Ca2HgO3 (calcium mercury oxide) (R-3m)
functional: r²SCAN
density: 5.671 g/cm³
mean distance to the nearest neighbour: 2.179 Å
lattice constant a: 3.501 Å
lattice constant c: 27.20 Å
mean distance from the Ca site to its 6 nearest neighbours: 2.391 Å

BiLu3Sb2O6 (C2/m)
functional: r²SCAN
density: 8.726 g/cm³
mean distance to the nearest neighbour: 2.249 Å
lattice constant c: 7.036 Å
β of the conventional cell: 106.0 °
mean distance from Bi to its 2 nearest neighbours: 2.355 Å
mean distance from Sb to its 2 nearest neighbours: 2.302 Å

Pt3Se6S2 (P1)
functional: r²SCAN
density: 8.391 g/cm³
mean distance to the nearest neighbour: 2.424 Å
lattice constant a: 6.028 Å
lattice constant b: 6.033 Å
lattice constant c: 6.112 Å
mean distance from Se to its 3 nearest neighbours: 2.504 Å

Cu3Au-type InNi3, ε_[110] = -1%, uniaxial
functional: r²SCAN
density: 9.585 g/cm³
mean distance to the nearest neighbour: 2.589 Å
shortest distance from Ni to its first shell of neighbours: 2.589 Å
longest distance from Ni to its first shell of neighbours: 2.617 Å
mean transverse strain: 0.301 %